At the PBE level, a neutral Ta vacancy (site 2 of 2) in Ta3NbC4 (space group P-6m2) (32-atom cell, from the pure elements) shows a formation enthalpy of 4.04 eV.